DFT results

When the etch reaction LaCl3(s) + DME(g) → LaCl3(DME)(g) (DME = 1,2-dimethoxyethane) of LaCl3(s) (P63/m) is calculated with rev-vdW-DF2//r²SCAN+rVV10 (remark: only r2SCAN+rVV10 has a lab check's verdict), the ΔE_rxn per atom removed (overall reaction) is 1.46 eV. When the reaction Al* + 3 F* + 2 PEt3(g) → Al vacancy + AlF3(PEt3)2(g) at a top Al atom (originally bonded to 6 F) on six-coordinate site of α-AlF3(01-12) (1.92 nm² cell) is calculated with r²SCAN+rVV10 (remark: not checked against measurements), the ΔE_rxn per atom removed (overall reaction) is 3.29 eV. We ran HSE06-D3(BJ)//r²SCAN+rVV10 on the reaction Ti* + 4 CF3COOH(g) → Ti vacancy holding 4 H + Ti(CF3COO)4(g) at a top Ti atom (originally bonded to 5 O) on bare anatase TiO2(101) (1.55 nm² cell) (remark: r2SCAN+rVV10 missed its lab check on which materials etch; the last uptake includes an O atom's return to its site) and found that its ΔE_rxn per atom removed (overall reaction) is 0.01 eV. We ran rev-vdW-DF2//r²SCAN+rVV10 on the reaction Zr* + 4 F* + iPrOH(g) → Zr vacancy + ZrF3(OiPr)(g) + HF(g) at a top Zr atom (originally bonded to 6 F; already out on the surface, 6.4 Å from its lattice site) on fluorinated monoclinic ZrO2(-111), with 18.0 F per nm² (in a rebuilt form of the surface, 1.33 nm² cell) (remark: r2SCAN+rVV10 missed its lab check on which materials etch; the surface has many rebuilt forms, and lower ones may exist; the surface is metastable, as it has a lower form) and found that its ΔE_rxn per atom removed (overall reaction) is 2.33 eV. We ran ωB97M-V//r²SCAN+rVV10 on the etch reaction MnCl2(s) + 2 HBr(g) → MnBr2(g) + 2 HCl(g) of bulk MnCl2 (R-3m) (remark: only r2SCAN+rVV10 has a lab check's verdict) and found that its ΔE_rxn per atom removed (overall reaction) is 2.23 eV. We ran rev-vdW-DF2//r²SCAN+rVV10 on the reaction Sn* + 4 F* + CO(g) → Sn vacancy + SnF4(CO)(g) at a top Sn atom (originally bonded to 6 F) on SnF4(001) (1.65 nm² cell) (remark: not checked against measurements) and found that its ΔE_rxn per atom removed (overall reaction) is 3.02 eV. We ran ωB97M-V//r²SCAN+rVV10 on the reaction Sc* + 3 F* + THF(g) → Sc vacancy + ScF3(THF)(g) at a top Sc atom (originally bonded to 5 F) on 5-coordinated surface site of ScF3 (100) (1.62 nm² cell) (remark: not checked against measurements; includes a rearrangement of the surface; the vacancy's form may be peculiar to r2SCAN+rVV10) and found that its ΔE_rxn per atom removed (overall reaction) is 3.94 eV. We ran r²SCAN+rVV10 on the reaction Zn* + 2 F* + HBr(g) → ZnFBr(g) + HF(g) at the added Zn atom (originally bonded to 5 F) on (110) ZnF2 with one additional ZnF2 unit (1.65 nm² cell) (remark: this method missed its lab check on which materials etch) and found that its ΔE_rxn per atom removed (overall reaction) is 1.72 eV.